Computed values

Compound, Symmetry, Functional, Formation energy [eV per atom]
CsKH2I4, "I422, #97", r2SCAN meta-GGA, -0.99